First-principles data

Calculations on a sheet of MoSSe with PBEsol yield a CBM depth below vacuum of 3.99 eV.
With vdW-DF-C09, we obtain for a sheet of germanium monosulfide (constrained to the GeSe lattice) a CBM depth below vacuum of 3.60 eV.
Calculations on a sheet of GaSbSTe2 with PBE (remark: doubtful) yield a CBM depth below vacuum of 5.72 eV.
Calculations on a sheet of MoSTe (ε<sub>biax</sub> = +3% in plane) with LDA (remark: doubtful) yield a CBM depth below vacuum of 3.91 eV.
Calculations on a sheet of In<sub>2</sub>TeSe with HSE06@PBE (remark: doubtful) yield a CBM depth below vacuum of 4.13 eV.
Calculations on a sheet of Bi<sub>2</sub>ZnS<sub>4</sub> with PBEsol yield a CBM depth below vacuum of 4.87 eV.
Calculations on a sheet of HfZrS2Se2 (-2% biaxial strain in its plane) with optB86b-vdW yield a CBM depth below vacuum of 5.37 eV.
With PBEsol, we obtain for a sheet of WSSe (uniaxial Δa/a<sub>0</sub> = +1.5%, with a the shortest lattice vector) (remark: doubtful) a CBM depth below vacuum of 3.38 eV.
With rVV10, we obtain for a sheet of BiSbSeTe2 (+1% biaxial strain in its plane) (remark: doubtful) a CBM depth below vacuum of 4.88 eV.
Calculations on a sheet of Sc<sub>2</sub>SeTe<sub>2</sub> with PBE yield a CBM depth below vacuum of 4.92 eV.
Calculations on a sheet of GaGe<sub>2</sub>SbS<sub>5</sub> (constrained to the ScGe<sub>2</sub>SbS<sub>5</sub> lattice) with AM05 (remark: doubtful) yield a CBM depth below vacuum of 4.60 eV.
Calculations on a sheet of Pb<sub>3</sub>GeSSe<sub>2</sub>Te (uniaxial Δa/a<sub>0</sub> = -0.75%, with a the shortest lattice vector) with PBE (remark: doubtful) yield a CBM depth below vacuum of 3.52 eV.
Calculations on a sheet of ZnCaCl<sub>4</sub> (ε<sub>biax</sub> = +3% in plane) with PBE yield a CBM depth below vacuum of 4.01 eV.
Calculations on a sheet of HSnPS<sub>3</sub> with HSEsol yield a CBM depth below vacuum of 3.50 eV.
With PBE, we obtain for a sheet of As<sub>4</sub>Se<sub>4</sub>BrClI<sub>2</sub> (uniaxial Δa/a<sub>0</sub> = +1.5%, with a the shortest lattice vector) (remark: doubtful: the k-points may have missed a band edge, or a crossing of bands) a CBM depth below vacuum of 4.10 eV.
With PBE, we obtain for a sheet of YLaGeI<sub>2</sub> (ε<sub>biax</sub> = -1.5% in plane) (remark: doubtful) a CBM depth below vacuum of 4.55 eV.
With PBEsol, we obtain for a sheet of BiSb5Se2Te7 (remark: doubtful) a CBM depth below vacuum of 4.55 eV.
With PBE, we obtain for a sheet of TlGaSSe (remark: doubtful) a CBM depth below vacuum of 4.11 eV.
Calculations on a sheet of MoWSe<sub>4</sub> (ε<sub>biax</sub> = +2% in plane) with LDA yield a CBM depth below vacuum of 4.02 eV.
With HSE06, we obtain for a sheet of InS a CBM depth below vacuum of 4.28 eV.
Calculations on a sheet of bismuth oxyiodide with RPBE yield a CBM depth below vacuum of 4.37 eV.
Calculations on a sheet of As2SeS2 (+2% biaxial strain in its plane) with RPBE yield a CBM depth below vacuum of 3.67 eV.
Calculations on a sheet of KI with PBE yield a CBM depth below vacuum of 1.77 eV.
With r2SCAN+rVV10, we obtain for a sheet of Li3ScGa2S6 (on the lattice of Li3AlGa2S6) a CBM depth below vacuum of 4.28 eV.
With PBEsol, we obtain for a sheet of thallium iodide (ε<sub>biax</sub> = +3% in plane) a CBM depth below vacuum of 2.75 eV.
Calculations on a sheet of GeSb<sub>2</sub>Se<sub>2</sub>Te<sub>2</sub> with r2SCAN+rVV10 (remark: doubtful) yield a CBM depth below vacuum of 5.62 eV.
With PBEsol, we obtain for a sheet of gallium selenide (ε<sub>biax</sub> = +2.4% in plane) a CBM depth below vacuum of 4.20 eV.
With PBE0@PBE, we obtain for a sheet of gold(I) bromide (ε<sub>biax</sub> = -1% in plane) a CBM depth below vacuum of 2.62 eV.
With HSE06@PBE, we obtain for a sheet of zinc oxide a CBM depth below vacuum of 3.29 eV.
With MS2, we obtain for a sheet of germanium selenide (ε<sub>biax</sub> = +1.5% in plane) a CBM depth below vacuum of 3.44 eV.
With r²SCAN, we obtain for a sheet of SnO a CBM depth below vacuum of 2.81 eV.
With LDA, we obtain for a sheet of CrSiTe3 a CBM depth below vacuum of 4.74 eV.